CSi3 (space group P3m1, No. 156), at 15 GPa by WC → atomic volume 12.8 Å3/atom